DFT results

At the DFT (r2SCAN) level, CoIr<sub>4</sub>Mn<sub>3</sub> in P-3m1, No. 164 shows a formation energy of -0.23 eV per atom.
According to r²SCAN+U, ScAl3Mo4O12 in R-3 has a largest atomic moment of 1.66 μB and a magnetisation of 0.00 T.